Computed values

crystal; space group; system; theory; remark; total magnetic moment per cell [μB]; maximum spin magnetic moment on a single atom [μB]
Ga₄Al₃N₅P₂; Cm; Hg on the Ga site (site 3 of 4), 1 out of 8; DFT (PBEsol); doubtful; 0.375; 0.056